compound, symmetry, system, method, remark, result
CaIn4Te3, #140, (101) facet, r²SCAN, perhaps lowered by a distortion, surface energy σ 0.29 J m⁻²
Li2MgB4, R-3m, spin-orbit: if heavy, r²SCAN, -, "r2SCAN logarithmically averaged phonon energy ħω_log, with the spin-orbit coupling correction if any 59.2 meV; clean-limit London penetration depth (r2SCAN, with any spin-orbit correction) 50 nm; clean-limit coherence length (r2SCAN, with any SOC correction) 70 nm; relative spread of the superconducting gap over the Fermi surface (r2SCAN, with any SOC correction) 197 %; r2SCAN λ⟨ω²⟩ with spin-orbit correction where applied 2535 meV²"
NaYCd2S4, #164, (0001) facet, r²SCAN, may be polar, surface energy σ 1.13 J m⁻²
W2Re2Al3, I4/mmm, -, r²SCAN, -, net magnetic moment μ 0.00 μ_B/atom
K2LaC6S2, #164, -, r²SCAN, -, volumetric mass density 2.95 g/cm^3; decomposition energy (negative if stable) -8 meV atom⁻¹; cohesive energy 6.04 eV atom⁻¹; DOS(E_F) 0.22 per eV per atom
ScNb3O6, P63/mcm, -, r2SCANh, -, calculated minimum direct band gap 1.65 eV; calculated E_gap with SO coupling 1.61 eV; volumetric mass density 5.92 g/cm^3; decomposition energy (negative if stable) -47 meV atom⁻¹
ThMn2Fe2P12, C2/m, -, r²SCAN, -, formation energy per atom -0.54 eV atom⁻¹
Mn2HF3, P2/m, -, r2SCAN+U, -, average volume per atom 12.4 Å³ per atom